Computed values

Task: estimate the PBEsol result for Lu3YO6 (Pm, #6).
Answer: B0 159 GPa

Task: estimate the PET-MAD-S 1.6 (machine-learned potential) result for W2Si3C5 (P3m1, #156).
Answer: B0 232 GPa

Task: estimate the PBE result for Ta2NbN3 (P-6, #174).
Answer: B0 295 GPa

Q: What does SevenNet-l3i5 (machine-learned potential) give for ordered AlP0.5Sb0.5 (Cm, #8)?
A: The B0 is 59 GPa.

Q: What does r²SCAN give for thallium gallium telluride (I4/mcm, #140)?
A: The B0 is 25 GPa.

Task: estimate the SevenNet-l3i5+D3(BJ) (machine-learned potential) result for BiSbSeTe2 (R3m).
Answer: B0 43 GPa

Task: estimate the PBEsol result for In2Ga2PAs2Sb (Pmm2).
Answer: B0 59 GPa

Q: What does MACE-MPA-0 (machine-learned potential) give for ordered Sn0.2Ge0.4Si0.4 (Cm, #8)?
A: The B0 is 67 GPa.

Task: estimate the PET-MAD-S 1.6 (machine-learned potential) result for Rb4SrMgZn2F12 (I4/mmm, #139).
Answer: B0 65 GPa

Q: What does MACE-MPA-0 (machine-learned potential) give for Sn2SiGe3 (P3m1, #156)?
A: The B0 is 58 GPa.

Task: estimate the SevenNet-0 (machine-learned potential) result for Li2AgAuO2 (Fmmm, #69).
Answer: B0 54 GPa

Q: What does MACE-MPA-0 (machine-learned potential) give for In2BiTe3 (P-3m1, #164)?
A: The B0 is 33 GPa.

Q: What does PET-OMat-S (machine-learned potential) give for ordered Cd0.25Hg0.125Zn0.625S (Pm, #6)?
A: The B0 is 61 GPa.

Q: What does PBE give for LaScBiAlO6 (R3)?
A: The B0 is 125 GPa.

Q: What does PET-MAD-S 1.6 (machine-learned potential) give for Ca2TeSe (P4/mmm)?
A: The B0 is 44 GPa.

Q: What does MACE-MPA-0 (machine-learned potential) give for Ba2SrSn3O9 (P-3m1, #164)?
A: The B0 is 135 GPa.